Compound; Case; Theory; Shortest Hf–O bond [Å]; Hf-O bond length (max) [Å]; Length of the Hf-Cl bond to the adsorbed species [Å]
OH-terminated m-HfO2(-111) (terminal OH: 2.3 nm⁻², bridging OH: 2.3 nm⁻²); "surface Hf atom (bonded to 6 O, and to Cl of the adsorbate; 1.8 Å below the adsorbate-free surface's top heavy atom; one of 2 alike) beside intact adsorbed GaCl3, at a coverage of 0.76/nm²"; r2SCAN+rVV10; 2.03; 2.27; 2.77